Calculated properties

Compound & Space group & System & Method & Result \\
\hline
orthorhombic TaTeSe$_3$ & Ama2 & - & MACE-MPA-0 (machine-learned potential) & compression modulus 31 GPa \\
tetragonal PdNi$_4$(110) surface & I4/m & 4.0 Å slab & DFT (r2SCAN) & density of states within about 0.2 eV of the Fermi energy 0.937 states/eV per atom; spin polarisation in the vicinity of the Fermi level -68.15 %; maximum spin magnetic moment on a single atom 1.007 μ_B \\
KNi2Sb2P2 & Immm & - & DFT (PBEsol) & volume 22 A^3/atom \\
rhombohedral LaHf$_2$Zn$_9$ & R$\bar{3}$m & V$_\text{Hf}^{0}$, 36 atoms per supercell, pure elements as reference & r2SCAN+D3(BJ)-ATM & defect formation enthalpy ΔH$_f$ 2.2 eV \\
trigonal V$_2$SnO$_6$ & P$\bar{3}$1m & - & DFT (r2SCAN) & density of states within about 0.2 eV of the Fermi energy 0.471 states/eV per atom; spin polarisation in the vicinity of the Fermi level 100 %; maximum spin magnetic moment on a single atom 0.877 μ_B \\
monoclinic Ga$_6$AlInSe$_4$S$_4$ & Cm & - & PET-MAD-S 1.6+D3(BJ) (machine-learned potential) & compression modulus 35 GPa \\
triclinic FeAsO$_4$ & P$\bar{1}$ & Li$_\text{i}^{0}$, simulation box of 36 atoms & DFT (r2SCAN) & maximum host-atom displacement Δr$_{max}$ 0.161 angstrom \\
tetragonal TiAgZn$_6$ & P4/mmm & Al$_\text{Zn}$ (next to 2 Ag, 2 Ti and 8 Zn), 1 out of 24 & DFT (PBEsol) & density of states within about 0.4 eV of the Fermi energy 0.375 states/eV per atom \\